1. SrSiN2 (P21/c): r²SCAN lattice thermal conductivity in its best direction at 300 K by the Boltzmann equation in r2SCAN 5.41 W/(m K)